Computed values

PbSnCaSrTe₄ (space group P2/m) by hybrid DFT (HSE06) -> electron band mass 0.21 mₑ
Cs2RbIrF6 (space group I4/m) by optB88-vdW (remark: doubtful) -> electron band mass 1.56 mₑ
Ge20H46N2O2Zn2 (space group P-1) by rVV10 -> electron band mass 0.80 mₑ
YAgF₄ (space group P4/mmm), cell parameters taken from AgSbF₄ by hybrid DFT (HSE06) -> electron band mass 0.59 mₑ
Ge₃Bi₂Te₆ (space group R3̄m), under +1.8% shear between [11̄00] and [0001] by DFT-LDA -> electron band mass 0.09 mₑ
SnSrSb₂O₈ (space group C2/m) by DFT (PBEsol) -> electron band mass 0.32 mₑ
C₂H₄N₂S₂ (space group P2₁/c), at 3 gigapascals by DFT-LDA (remark: doubtful) -> electron band mass 1.46 mₑ
filled beta-cristobalite-type CsTaN2 (space group Fd-3m) by optB88-vdW -> electron band mass 0.37 mₑ
As4N6O (space group Pnnm) by DFT (r2SCAN) -> electron band mass 0.34 mₑ
W₃Se₃S₂Te (space group Cm) by vdW-DF3-opt1 -> electron band mass 0.59 mₑ
Ba₃GeTe₄ (space group P4/mmm) by rSCAN -> electron band mass 0.20 mₑ
HfCe₂O₆ (space group P3̄m1), ε_[0001] = -3%, uniaxial by DFT (PBEsol) (remark: doubtful: the result may have an error that comes from the set-up or the analysis) -> electron band mass 4.69 mₑ
β-beryllium oxide by DFT (PBEsol) -> electron band mass 0.58 mₑ
CuNaC₂ (space group P4/mmm) by DFT-LDA -> electron band mass 0.36 mₑ
rubidium fluoride (space group R3m) by SOGGA -> electron band mass 0.48 mₑ
Rh₃Li₂NaS₆ (space group R3̄) by DFT (r2SCAN) (remark: doubtful) -> electron band mass 0.61 mₑ
C₂₆H₂₆S₂ (space group P1̄), at 3 gigapascals by r²SCAN+rVV10 (remark: doubtful) -> electron band mass 2.28 mₑ
Mg₃TeSe₂ (space group Immm), (010)-plane biaxial strain: -2% by WC -> electron band mass 0.27 mₑ
Zn₆CdSe₇ (space group R3m) by hybrid DFT (HSE06) -> electron band mass 0.13 mₑ
Bi₂PbS₄ (space group R3̄m) by r²SCAN+rVV10 -> electron band mass 0.24 mₑ
Ca₂Ge₄Se₃S₃ (space group P2/m) by DFT (r2SCAN) -> electron band mass 0.24 mₑ
Zn₃Mg₃Se₅Te (space group P3m1) by DFT-LDA -> electron band mass 0.12 mₑ
WMg₃N₄ (space group C2/m), (001)-plane biaxial strain: +0.5% by DFT (r2SCAN) -> electron band mass 1.27 mₑ
rhombohedral indium oxide, under +4.5% shear between [11̄00] and [112̄0] by BLYP -> electron band mass 0.10 mₑ [lab value: unstrained In2O3 (cubic, Ia-3): electron mass 0.3 m_e]